Q: What does SevenNet-0+D3(BJ) (machine-learned potential) give for triclinic ordered GaTe0.25Se0.25S0.5 in No. 1?
A: The bulk modulus K is 25 GPa.

Task: estimate the r2SCAN meta-GGA result for monoclinic Rb2Si2Se5 in No. 15 (-3.6% equibiaxial strain in (001)).
Answer: mean atomic volume 31.4 Å³/atom

Task: estimate the DFT-LDA result for orthorhombic manganese boride (Mn5B6) in No. 65 (FM) (remark: doubtful: the result may owe much to the strain of another method's geometry).
Answer: total magnetic moment per atom 0.70 μ_B/atom

Q: What does PBEsol+U give for Rb2MgMnF6 in P4/mmm (remark: not the ground state)?
A: The maximum site-projected spin moment is 4.680 Bohr magnetons.

Q: What does DFT (PBEsol) give for monoclinic ordered In0.6Ga0.4Sb in No. 5?
A: The formation energy is -0.09 eV atom⁻¹.

Q: What does HSE06 hybrid DFT give for chalcopyrite CuBSe2 in I-42d (-1.5% biaxial strain in the (001) plane)?
A: The energy at which optical absorption first reaches 10 per micrometre is 3.657 eV, the optical reflectivity at a wavelength of 589 nm is 23.21 %, the refractive index at 589 nm is 2.859, the 589 nm extinction coefficient is 0.000, the refractive index at 193 nm is 2.224 and the 193 nm extinction coefficient is 1.909.

Q: What does r2SCAN meta-GGA give for ZrIrSi in P21/m?
A: The mean atomic volume is 16.1 Å³/atom.

Task: estimate the TASK result for hexagonal SbSe2 in No. 194.
Answer: density of states within about 0.2 eV of the Fermi energy 0.465 states/eV per atom